Task: estimate the DD-RSH-CAM with spin-orbit coupling result for monoclinic CsBSe3 in P2_1/c.
Answer: calculated E_gap 3.43 eV

Q: What does HSE06 give for tetragonal La2InTe in P4/mmm?
A: The calculated E_gap is 0.00 eV.

Q: What does r2SCAN give for monoclinic Zr4AsTe5 in C2/m?
A: The calculated E_gap is 0.00 eV.

Q: What does HSE06 give for monoclinic magnesium metaborate (MgB2O4) in C2/c?
A: The calculated E_gap is 8.81 eV.